Calculated properties

According to r2SCAN, GaVO4 (gallium orthovanadate) [I-43d] has a shear modulus of 9 GPa and a Young's modulus of 26 GPa.
According to r2SCAN, Y6Ge4SiTe [Cmcm] has a shear modulus of 51 GPa and a Young's modulus of 125 GPa.
According to r²SCAN+rVV10, CsLi2TlTiO4 [P1] has a shear modulus of 19 GPa and a Young's modulus of 49 GPa.
At the r²SCAN+D4 level, Nb2Sb3S4 [P2_1/m] shows a shear modulus of 23 GPa and a Young's modulus of 61 GPa.
At the r2SCAN level, intermetallic Ir6BeGa4Al [P2_1] shows a shear modulus of 92 GPa and a Young's modulus of 242 GPa.
At the r2SCAN level, NiPd2Te2 [P21/m] shows a shear modulus of 33 GPa and a Young's modulus of 88 GPa.
According to r2SCAN, BeZn2Si3As6 [Pna2_1] has a shear modulus of 52 GPa and a Young's modulus of 128 GPa.
According to r²SCAN+rVV10, KY2AsTe2 [P-3m1] has a shear modulus of 29 GPa and a Young's modulus of 71 GPa.
At the r2SCAN level, Al10Si2O19 [Pm] shows a shear modulus of 69 GPa and a Young's modulus of 176 GPa.
According to r²SCAN+rVV10, the cesium indium fluoride CsInF3 [Fm-3m] has a shear modulus of 14 GPa and a Young's modulus of 37 GPa.
According to r2SCAN, intermetallic Y3Cu5 [Cmcm] has a shear modulus of 19 GPa and a Young's modulus of 53 GPa.
According to r2SCAN, Hf3V2Si3 [P63/mcm] has a shear modulus of 104 GPa and a Young's modulus of 255 GPa.
At the r²SCAN+rVV10 level, half-Heusler ScNiSb shows a shear modulus of 76 GPa and a Young's modulus of 188 GPa.
At the r²SCAN+rVV10 level, Cs3Sc8Zr4O8N8 [Cm] shows a shear modulus of 46 GPa and a Young's modulus of 123 GPa.
At the r2SCAN level, the vanadium cobalt silicide VCoSi [Pnma] shows a shear modulus of 122 GPa and a Young's modulus of 302 GPa.
According to r2SCAN, ordered CaHg1.5Cd0.5O3 [P6_3/mcm] has a shear modulus of 15 GPa and a Young's modulus of 41 GPa.
At the r²SCAN+rVV10 level, intermetallic HfNi12In2Ga13 [I-4m2] shows a shear modulus of 46 GPa and a Young's modulus of 125 GPa.
At the r²SCAN+rVV10 level, the sodium lithium magnesium telluride NaLi5MgTe4 [Cmcm] shows a shear modulus of 14 GPa and a Young's modulus of 37 GPa.
At the r²SCAN+rVV10 level, Rb2CO3 [P21/c] shows a shear modulus of 13 GPa and a Young's modulus of 34 GPa.
According to r²SCAN+rVV10, ScZrBi2 [P-3m1] has a shear modulus of 42 GPa and a Young's modulus of 106 GPa.
At the r²SCAN+rVV10 level, Tl3PmCl6 [P21/c] shows a shear modulus of 6 GPa and a Young's modulus of 16 GPa.
At the r2SCAN level, the tungsten technetium silicide WTc2Si [P4/mmm] shows a shear modulus of 109 GPa and a Young's modulus of 291 GPa.
According to r2SCAN, CuAl2PN4 [Pmn2_1] has a shear modulus of 118 GPa and a Young's modulus of 299 GPa.
According to r2SCAN, the rubidium bismuth oxide RbBiO3 [Pnma] has a shear modulus of 18 GPa and a Young's modulus of 47 GPa.